Calculated properties

intermediate of the gas-phase oxygen transfer WO3 + CO → WO2 + CO2, singlet state, after bond formation but before bond cleavage; PW6B95-D3(BJ)//ωB97X-D3(BJ) (remark: not checked against measurements); H − H(separated reactants) at 298 K -93.9 kJ mol⁻¹
exit-channel complex of the gas-phase CH3CH2SH + Si(O)(OSiH3)3 → CH2CH2SH + Si(OH)(OSiH3)3 reaction, doublet; second reactant: a molecular model of a non-bridging oxygen, which is an Si-O radical; surface modeled: silica; PW6B95-D3(BJ)//ωB97X-D3(BJ) (remark: not checked against measurements); H − H(separated reactants) at 298 K -113.1 kJ mol⁻¹
the product complex of the gas-phase ligand exchange ScCl3 + Al(N(CH3)2)3 → Sc(N(CH3)2)Cl2 + Al(N(CH3)2)2Cl, singlet; r2SCAN-D4//ωB97X-D3(BJ) (remark: not checked against measurements); H − H(separated reactants) at 298 K -249.2 kJ mol⁻¹
the product complex of the gas-phase silylation Ni(CH2CHCH2)2 + Si2H6 → Ni(CH2CHCH2)(SiH3) + SiH3CH2CHCH2, singlet; PBE0-D3(BJ)//ωB97X-D3(BJ) (remark: not checked against measurements); H − H(separated reactants) at 298 K -56.5 kJ mol⁻¹
the reactant complex of the gas-phase reaction HfCpCl3 + Si(OCH3)(OSiH3)3 → Hf(OSi(OSiH3)3)Cl3 + cyclo[CH(CH3)CHCHCHCH], singlet; second reactant: a molecular model of a methoxy group; surface modeled: silica; PW6B95-D3(BJ)//ωB97X-D3(BJ) (remark: not checked against measurements); H − H(separated reactants) at 298 K -82.1 kJ mol⁻¹
the reactant complex of the gas-phase ligand exchange WF6 + Al(C2H5)3 → W(C2H5)F5 + Al(C2H5)2F, singlet; ωB97M-V//ωB97X-D3(BJ) (remark: not checked against measurements); H − H(separated reactants) at 298 K -20.4 kJ mol⁻¹
the reactant complex of the gas-phase ligand exchange Ni(CH2CHCH2)2 + Zn(C2H5)2 → Ni(CH2CHCH2)(C2H5) + Zn(CH2CHCH2)(C2H5), singlet; ωB97M-V//ωB97X-D3(BJ) (remark: not checked against measurements); H − H(separated reactants) at 298 K -17.2 kJ mol⁻¹
product complex of the gas-phase ligand exchange Al(CH3)2Cl + AlCl3 → Al(CH3)Cl2 + Al(CH3)Cl2, singlet spin state; r2SCAN-D4//ωB97X-D3(BJ) (remark: not checked against measurements); H − H(separated reactants) at 298 K -147.6 kJ mol⁻¹
reactant complex (RC) of the silylation Ni(CH2CHCH2)2(g) + Si2H6(g) → Ni(CH2CHCH2)(SiH3)(g) + SiH3CH2CHCH2(g), singlet spin state; ωB97M-V//ωB97X-D3(BJ) (remark: not checked against measurements); H − H(separated reactants) at 298 K -12.2 kJ mol⁻¹
reactant complex of the gas-phase reaction Si(CH3)3(NHSi(CH3)3) + Si(NH2)4 → Si(CH3)3(NHSi(NH2)3) + Si(CH3)3(NH2), singlet; second reactant: a molecular model of an amino group; surface modeled: silicon nitride; PW6B95-D3(BJ)//ωB97X-D3(BJ) (remark: not checked against measurements); H − H(separated reactants) at 298 K -26.6 kJ mol⁻¹
the product complex of the gas-phase protolysis Mo(CH2CHCH2)Cp(CO)2 + CH3OH → Mo(CH2CHCH2)(CH3O)(CO)2 + CpH, singlet; PW6B95-D3(BJ)//ωB97X-D3(BJ) (remark: not checked against measurements); H − H(separated reactants) at 298 K 123.8 kJ mol⁻¹
prereaction complex for gas-phase formation of BCl2NHNH2 and HCl from BCl3 and N2H4 by protonolysis, singlet spin state; PBE0-D3(BJ)//ωB97X-D3(BJ) (remark: not checked against measurements); H − H(separated reactants) at 298 K -131.0 kJ mol⁻¹
pre-reactive complex for gas-phase ligand exchange between Al(CH3)2Cl and AlH(CH3)2 to form AlH(CH3)Cl and Al(CH3)3, singlet spin state; r2SCAN-D4//ωB97X-D3(BJ) (remark: not checked against measurements); H − H(separated reactants) at 298 K -143.0 kJ mol⁻¹
reactant complex of the gas-phase oxygen transfer MoO3 + CO → MoO2 + CO2, singlet spin state; PW6B95-D3(BJ)//ωB97X-D3(BJ) (remark: not checked against measurements); H − H(separated reactants) at 298 K -121.5 kJ mol⁻¹
exit-channel complex of the gas-phase MoO2Br2 + Si(NH2)3 → MoO2Br + SiBr(NH2)3 reaction, doublet; second reactant: a molecular model of a K centre, which is a threefold Si with an unpaired electron; surface modeled: silicon nitride; ωB97M-V//ωB97X-D3(BJ) (remark: not checked against measurements); H − H(separated reactants) at 298 K -256.7 kJ mol⁻¹
the reactant complex of the gas-phase reaction CoCp(CO) + SiH3NHSiH3 → CoH(N(SiH3)2)Cp(CO), triplet; second reactant: a molecular model of an imide bridge; surface modeled: silicon nitride; ωB97M-V//ωB97X-D3(BJ) (remark: not checked against measurements); H − H(separated reactants) at 298 K -40.9 kJ mol⁻¹
pre-reactive complex for gas-phase ligand exchange between MoBr4 and Si2H6 to form MoHBr3 and SiH3SiH2Br, spin triplet; r2SCAN-D4//ωB97X-D3(BJ) (remark: not checked against measurements); H − H(separated reactants) at 298 K -3.0 kJ mol⁻¹
exit-channel complex of the gas-phase MoOF4 + H → MoOF3 + HF abstraction, spin-1/2 state; PW6B95-D3(BJ)//ωB97X-D3(BJ) (remark: not checked against measurements); H − H(separated reactants) at 298 K -189.1 kJ mol⁻¹
the reactant complex of the gas-phase ligand exchange ScCl3 + SiH2I2 → ScCl2I + SiH2ClI, singlet; PBE0-D3(BJ)//ωB97X-D3(BJ) (remark: not checked against measurements); H − H(separated reactants) at 298 K -71.1 kJ mol⁻¹
intermediate of the gas-phase reaction Hf(N(CH3)2)3Cp + HOSiH2OSiH2OH → Hf(OSiH2OSiH2OH)(N(CH3)2)3 + CpH, singlet, whose only reacting bonds are the old H-O and the new Hf-O and the new H-C, off the path; path: proton relay through the neighboring OH; second reactant: a molecular model of a pair of neighbouring silanols; surface modeled: silica; PW6B95-D3(BJ)//ωB97X-D3(BJ) (remark: not checked against measurements); H − H(separated reactants) at 298 K -71.6 kJ mol⁻¹
reactant complex of the gas-phase abstraction WH2Cp2 + Cl → WHCp2 + HCl, spin-1/2 state; r2SCAN-D4//ωB97X-D3(BJ) (remark: not checked against measurements; strong spin-orbit coupling is left out); H − H(separated reactants) at 298 K -171.0 kJ mol⁻¹
pre-reaction complex of the gas-phase oxidative addition NiCl2 + Si2H6 → Ni(SiH3)2Cl2, spin triplet; r2SCAN-D4//ωB97X-D3(BJ) (remark: not checked against measurements); H − H(separated reactants) at 298 K -40.6 kJ mol⁻¹
the reactant complex of the gas-phase abstraction Ir(EtCp)(cod) + CH3 → Ir(cyclo[C(CH2CH2)CHCHCHCH])(cod) + CH4, doublet; cod: 1,5-cyclooctadiene; PBE0-D3(BJ)//ωB97X-D3(BJ) (remark: not checked against measurements); H − H(separated reactants) at 298 K -2.8 kJ mol⁻¹
pre-reactive complex for gas-phase ligand exchange between Al(CH3)2Cl and Zn(C2H5)2 to form Al(C2H5)(CH3)Cl and Zn(C2H5)(CH3), singlet spin state; ωB97M-V//ωB97X-D3(BJ) (remark: not checked against measurements); H − H(separated reactants) at 298 K -61.1 kJ mol⁻¹